DFT results

4H-SiC (P63mc), F on C's site, 4H polytype, hexagonal (h) C site, charge +3, no free-carrier scattering, 1e20 defects/cm³ | r2SCAN + T-matrix and Boltzmann transport (remark: this method missed its lab check on dopants that give free carriers; the defect's scattering is probably a little low; rough, as a distortion around the defect is nearly unstable) | mean phonon-defect scattering rate (2 THz): 0.83 ns⁻¹ | mean phonon-defect scattering rate (3 THz): 16 ns⁻¹ | mean phonon-defect scattering rate (4 THz): 210 ns⁻¹ | mean phonon-defect scattering rate (6 THz): 56 ns⁻¹ | mean phonon-defect scattering rate (8 THz): 110 ns⁻¹ | mean phonon-defect scattering rate (12 THz): 79 ns⁻¹